(101) face of α-cristobalite (SiO$_2$) bearing 4.9 single silanols (≡Si–OH) per square nanometre, reaction O-H* + SiCl4 + pyridine → O-SiCl3* + pyridine·HCl (first ligand exchange), cell area 1.63 nm² by transition-state theory on r²SCAN+rVV10 (remark: this method missed its lab check on barriers) → log10 of the rate constant of crossing the barrier in s⁻¹ (from the adsorbed state, 100 °C) 3.4, log10 of the rate constant of crossing the barrier in s⁻¹ (from the adsorbed state, 200 °C) 5.1, log10 of the rate constant of crossing the barrier in s⁻¹ (from the adsorbed state, 300 °C) 6.3, log10 of the rate constant of crossing the barrier in s⁻¹ (from the adsorbed state, 400 °C) 7.1